Computed values

Calculations on an Al_Be center in Be3WN4 in Pmn2_1, No. 31 with the study of a defect (r2SCAN, against HSE06's band edges, with one trapped carrier's self-interaction removed) yield a formation energy of the defect with the Fermi level at mid-gap, under growth conditions that favour it of 0.21 eV.

Calculations on interstitial Au in ZnBeO2 in I-42d with the study of a defect (r2SCAN, against HSE06's band edges) yield a formation energy of the defect with the Fermi level at mid-gap, under growth conditions that favour it of 6.22 eV and an E_f(Au_i) at EF = E_VBM + Eg/2 with μ_Au at its elemental value of 6.22 eV.

With the study of a defect (r2SCAN+rVV10, against HSE06's band edges), we obtain for a H_i center in chalcopyrite CuBS2 a formation energy of the defect with the Fermi level at mid-gap, under growth conditions that favour it of 2.13 eV and a formation energy of H_i⁺ at the VBM of 1.24 eV.

Calculations on a Zn_Mg center in Mg3B2N4 in P4_2/nnm, No. 134 with the study of a defect (r2SCAN, against HSE06's band edges, with one trapped carrier's self-interaction removed) yield a formation energy of the defect with the Fermi level at mid-gap, under growth conditions that favour it of 0.81 eV.

Calculations on a P_S center in Zn3BeAlAsS4 in C2, No. 5 with the study of a defect (r2SCAN, against HSE06's band edges, with one trapped carrier's self-interaction removed) yield a formation energy of the defect with the Fermi level at mid-gap, under growth conditions that favour it of 0.04 eV.

With the study of a defect (r2SCAN, against HSE06's band edges, with one trapped carrier's self-interaction removed), we obtain for B on Si's site in ZrSiO4 in I41/amd a formation energy of the defect with the Fermi level at mid-gap, under growth conditions that favour it of 0.04 eV.

With the study of a defect (r2SCAN+rVV10, against HSE06's band edges, with one trapped carrier's self-interaction removed), we obtain for Al on Si's site in Zn2SnSiN4 in Pna21 a formation energy of the defect with the Fermi level at mid-gap, under growth conditions that favour it of 0.67 eV.

Calculations on a B_C center in GeSi4C5 in P6_3mc, No. 186 with the study of a defect (r2SCAN+rVV10, against HSE06's band edges) yield a formation energy of the defect with the Fermi level at mid-gap, under growth conditions that favour it of 1.39 eV.

With the study of a defect (r2SCAN, against HSE06's band edges), we obtain for a H_i center in CuScS2 in P3m1, No. 156 a formation energy of the defect with the Fermi level at mid-gap, under growth conditions that favour it of 1.94 eV.

Calculations on a H_i center in Cd3GeTe4 in I-42m, No. 121 with the study of a defect (r2SCAN+rVV10, against HSE06's band edges, with one trapped carrier's self-interaction removed) yield a formation energy of the defect with the Fermi level at mid-gap, under growth conditions that favour it of 0.76 eV.

Calculations on Si on P's site in Mg2P2Se6 in R-3 with the study of a defect (r2SCAN+rVV10, against HSE06's band edges) yield a formation energy of the defect with the Fermi level at mid-gap, under growth conditions that favour it of 0.08 eV.

Calculations on a H_i center in W2As3TeSe3 in P312, No. 149 with the study of a defect (r2SCAN+rVV10, against HSE06's band edges) yield a formation energy of the defect with the Fermi level at mid-gap, under growth conditions that favour it of 1.25 eV.

Calculations on a Be_Al center in ScIn5GaAl5TeS17 in P1, No. 1 with the study of a defect (r2SCAN, against HSE06's band edges) yield a formation energy of the defect with the Fermi level at mid-gap, under growth conditions that favour it of 0.85 eV.

With the study of a defect (r2SCAN, against HSE06's band edges), we obtain for a P_S center in Li2ZnGeS4 in Pmn2_1, No. 31 a formation energy of the defect with the Fermi level at mid-gap, under growth conditions that favour it of 1.46 eV.

With the study of a defect (r2SCAN, against HSE06's band edges), we obtain for a H_i center in CuAlTeS in Pmc2_1, No. 26 a formation energy of the defect with the Fermi level at mid-gap, under growth conditions that favour it of 1.49 eV.

With the study of a defect (r2SCAN+rVV10, against HSE06's band edges), we obtain for a H_i center in AlNbTe2Br5 in C2/m, No. 12 a formation energy of the defect with the Fermi level at mid-gap, under growth conditions that favour it of 0.87 eV.

With the study of a defect (r2SCAN+rVV10, against HSE06's band edges), we obtain for a H_i center in Mg2Cd2TeSe3 in C2, No. 5 a formation energy of the defect with the Fermi level at mid-gap, under growth conditions that favour it of 1.70 eV.

Calculations on Ga on Ge's site in AgInGeS4 in I-4 with the study of a defect (r2SCAN, against HSE06's band edges, with one trapped carrier's self-interaction removed) yield a formation energy of the defect with the Fermi level at mid-gap, under growth conditions that favour it of 0.51 eV.

With the study of a defect (r2SCAN, against HSE06's band edges), we obtain for Ni on Si's site in CuAlSi2N4 in Pc a formation energy of the defect with the Fermi level at mid-gap, under growth conditions that favour it of 1.30 eV.

Calculations on Ni on Cu's site in Cu3AsS4 in I-42m with the study of a defect (r2SCAN, against HSE06's band edges) yield a formation energy of the defect with the Fermi level at mid-gap, under growth conditions that favour it of 0.73 eV.

Calculations on a H_i center in Cs3CaSn2Br9 in Ima2, No. 46 with the study of a defect (r2SCAN+rVV10, against HSE06's band edges) yield a formation energy of the defect with the Fermi level at mid-gap, under growth conditions that favour it of 1.27 eV and a formation energy of H_i⁺ at the VBM of 1.82 eV.

With the study of a defect (r2SCAN+rVV10, against HSE06's band edges), we obtain for P on S's site in (As4S5)(S8)3 in P1 a formation energy of the defect with the Fermi level at mid-gap, under growth conditions that favour it of 1.68 eV.

Calculations on a Hf_Ta center in LiCu2TaSe4 in P-42m, No. 111 with the study of a defect (r2SCAN, against HSE06's band edges) yield a formation energy of the defect with the Fermi level at mid-gap, under growth conditions that favour it of 1.13 eV.